Simulation summary

Experimentally, Pt on Ga2O3 (β) has a Schottky barrier for electrons of 1.58 eV (single crystal, (010) face, 300 K, internal photoemission). At the r²SCAN+rVV10 with HSE06 band edges level, Pt(001) on Ga2O3(010) (β-gallia structure) shows an electron barrier of 1.65 eV.
In the lab, Ni on HfO2 shows a Schottky barrier for electrons of 3.4 eV (ALD film on (100) Si, internal photoemission). According to r²SCAN+rVV10 with HSE06 band edges, Ni(111) on HfO2(001) (baddeleyite structure) has an electron barrier of 1.89 eV.
According to r2SCAN, F interstitial at the TiSi/Si interface with TiSi(010) ∥ Si(110) (1.59×10¹⁴ atoms/cm²) (remark: another sort of site lies lower; an idealized interface; this method failed its lab check) has an electron barrier of 0.36 eV and a hole barrier of 0.42 eV.
According to r²SCAN with hybrid band edges, the interface between Si$_{0.7}$Al$_{0.3}$O$_{1.35}$N$_{0.34}$ and GaN (remark: a learned potential made the glass; this method failed a lab check: barrier for electrons) has an electron barrier of 3.638 eV.
At the r²SCAN with HSE06 band edges level, the interface between Ti$_{2}$Cu$_{3}$ and InAlAs$_{2}$ (110) (remark: this method failed its lab check) shows an electron barrier of 0.16 eV and a hole barrier of 1.20 eV.
According to r²SCAN+rVV10 with HSE06 band edges, a film of Ta$_{2}$GaC (0001) on SnNb$_{2}$O$_{6}$ (100) (remark: this method failed a lab check: a barrier's change between two metals on one substrate) has an electron barrier of 0.32 eV and a hole barrier of 2.16 eV.
According to r²SCAN with HSE06 band edges, the interface between Be and GaP (100) (remark: this method failed a lab check: a barrier's change between two contacts on one III–V crystal; this method failed a lab check: a barrier's change between two nitrides or other such compounds on Si or Ge) has an electron barrier of 0.98 eV and a hole barrier of 1.25 eV.
At the r²SCAN with HSE06 band edges level, GdSi on SiGe(001) (remark: 4f levels left out) shows an electron barrier of 0.48 eV and a hole barrier of 0.55 eV.